The (021) surface of La3Ir (Pnma) was studied in r²SCAN, where its work function equals 2.79 eV. The (0 1 1) face of CuCsSe<sub>2</sub> (Pmmm, orthorhombic) was studied in r²SCAN, where its work function equals 4.12 eV. The (1 0 0) face of Ir<sub>6</sub>HfY<sub>5</sub> (Cmmm, orthorhombic) was studied in r²SCAN, where its work function equals 3.73 eV. The (3 0 -1) face of CaBa<sub>2</sub>Ge<sub>2</sub>N<sub>2</sub> (P2<sub>1</sub>/m, monoclinic) was studied in r²SCAN, where its work function equals 2.58 eV. The (2 2 1) face of A15 SnZr<sub>3</sub> was studied in r²SCAN, where its work function equals 3.64 eV. Within r²SCAN, the (2 1 0) face of AlIn<sub>5</sub>Mg<sub>4</sub> (P4/m, tetragonal) is found to have a work function of 3.94 eV. The (001) surface of BaMg5Au2 (Immm) was studied in r²SCAN, where its work function equals 2.60 eV. The (10-10) face of 6H-perovskite Ru<sub>2</sub>Ba<sub>3</sub>NaO<sub>9</sub> was studied in r²SCAN, where its work function equals 3.29 eV. The (30-31) surface of Mg3Ag (P63/mmc) was studied in r²SCAN, where its work function equals 3.87 eV. Within r²SCAN, the (10-11) face of SnIrMg<sub>2</sub> (P6<sub>3</sub>/mmc, hexagonal) is found to have a work function of 3.52 eV. Within r²SCAN, the (110) surface of NiZn4 (I4/m) (no spin) is found to have a work function of 3.76 eV. The (110) surface of Sc4BiS2 (Cmcm) was studied in r²SCAN, where its work function equals 3.49 eV. Within r2SCAN+rVV10, the (100) surface of BiPtSe (P213) is found to have a work function of 4.54 eV. The (1 1 0) face of NiSc (Pm-3m, cubic) (without spin polarization) was studied in r²SCAN, where its work function equals 3.58 eV. Within r²SCAN, the (10-1) surface of Ni2CuB (C2/m) (no spin) is found to have a work function of 4.92 eV. The (01-18) surface of Tm3MgRh4 (R-3m) was studied in r²SCAN, where its work function equals 3.80 eV.